Crystal; Space group; Functional; Field gradient Vzz (Cl) [×10²¹ V/m²]; Field gradient's asymmetry (Cl); Quadrupole coupling size (Cl) [MHz]; Highest NQR line (Cl) [MHz]
rhombohedral CsWCl₆; No. 148; r2SCAN+U+rVV10; 12.7; 0.29; 25.0; 12.7